Calculated properties

CdZnSr<sub>4</sub>O<sub>6</sub> [#12]; r2SCAN (remark: doubtful: it includes the strain energy of another functional's geometry); ΔE<sub>mix</sub> vs. Immm Sr<sub>2</sub>ZnO<sub>3</sub> and Immm Sr<sub>2</sub>CdO<sub>3</sub>: -2.628 meV per atom